Computed values

cubic GaP (F-43m, No. 216), substitutional Cu on the Ga site at the P-core 30° Shockley partial, Burgers vector 1/6⟨112⟩, line along ⟨110⟩, glide plane (111), core structure: glide set, with its core atoms paired along the line, one defect per 15.4 Å of line; r2SCAN; nearest-neighbour distance of Cu in the bulk, charge state -2: 2.26 Å; Lowdin charge of Cu, bulk defect in charge state -2: 0.78 e
hexagonal GaN (P6₃mc, No. 186), Cu replacing Ga at a screw-type threading dislocation with a c-type Burgers vector, [0001] Burgers vector, [0001] line, energetically preferred core among those found, defect–defect distance along the line 10.4 Å; r2SCAN; shortest bond length of Cu at the dislocation core in the +1 charge state: 1.84 Å; Löwdin Q(Cu), core site, charge state +1: 0.96 e; m_Hirshfeld(Cu) at the dislocation core, q = +1: 0.04 Bohr magnetons; lowest-energy site to core center distance (q = +1): 1.2 Å; excess Voronoi volume, in the undecorated dislocation core, of the lowest-energy site for defect charge +1: 9.0 %